{"formula": "Al5Co4Ta", "sg": "P4/mmm, No. 123", "case": "(110) slab, 8.0 Å film", "xc": "vdW-DF-cx", "remark": "doubtful: it includes the strain energy of another functional's geometry", "surface energy [J/m²]": 2.53}
{"formula": "ZnPt3V2", "sg": "P4/mmm, No. 123", "case": "(110) slab, 3.8 Å film", "xc": "BEEF-vdW", "remark": "doubtful: it includes the strain energy of another functional's geometry", "surface energy [J/m²]": 2.05}
{"formula": "Co2MoTi3", "sg": "P4/mmm, No. 123", "case": "(101) slab, 8.6 Å film", "xc": "DFT (LDA)", "remark": "doubtful: it includes the strain energy of another functional's geometry", "surface energy [J/m²]": 2.87}
{"formula": "Ti3Hf3Ge2Si", "sg": "P-62m, No. 189", "case": "(10-10) slab, 12.1 Å film", "xc": "optB88-vdW", "remark": "doubtful: it includes the strain energy of another functional's geometry", "surface energy [J/m²]": 2.30}
{"formula": "SnGe2Te6", "sg": "C2/c, No. 15", "case": "(010) slab, 12.3 Å film", "xc": "PET-OMat-S (machine-learned potential)", "surface energy [J/m²]": 0.17}
{"formula": "TaHfC2", "sg": "P4/nmm, No. 129", "case": "(110) slab, 9.0 Å film", "xc": "MACE-MPA-0 (machine-learned potential)", "surface energy [J/m²]": 1.94}
{"formula": "CoGe", "sg": "Pnma, No. 62", "case": "(001) slab, 12.1 Å film", "xc": "PET-OMat-S (machine-learned potential)", "surface energy [J/m²]": 1.56}
{"formula": "InMgCa", "sg": "P4/nmm, No. 129", "case": "(001) slab, 16.4 Å film", "xc": "DFT (r2SCAN)", "remark": "doubtful", "surface energy [J/m²]": 0.52}
{"formula": "Ag4TeSe5", "sg": "I4/m, No. 87", "case": "(110) slab, 6.2 Å film", "xc": "PET-OMat-S (machine-learned potential)", "surface energy [J/m²]": 0.34}
{"formula": "α-WB", "sg": "I41/amd", "case": "(100) surface, 4.7 Å film", "xc": "HSEsol", "remark": "doubtful: it includes the strain energy of another functional's geometry", "surface energy [J/m²]": 4.20}
{"formula": "SrH4N2", "sg": "I41/amd", "case": "(110) surface, 9.6 Å film", "xc": "DFT-PBEsol", "surface energy [J/m²]": 0.34}
{"formula": "Zn3Cu2Au4", "sg": "C2/m, No. 12", "case": "(010) slab, 5.7 Å film", "xc": "DFT-PBEsol", "surface energy [J/m²]": 1.35}